First-principles data

1. CrRu3 in Pmmn: HISS volume 12.6 A^3/atom
2. Zn4InPbSi2As8 in Amm2, +2% uniaxial deformation along [010]: GAM volume 25.6 A^3/atom
3. MoCo7 in P-6m2: r2SCAN meta-GGA (remark: doubtful; without LO-TO splitting) maximum zone-center phonon frequency (no LO-TO splitting) 279 1/cm
4. ordered Ti0.8Zr0.2Fe in P4/mmm, in the unit cell of Hf4ZrFe5: DFT-LDA theoretical band gap 0.00 eV